crystal	symmetry	system	functional	result
Ta9Sn2Pb	C2/m	-	r2SCAN	volume 19 A^3/atom
SrPd2As2	I4/mmm	on the lattice of SrCo2As2	PBEsol	near-Fermi-level density of states (DOS, window half-width ≈ 0.2 eV) 0.846 states/eV per atom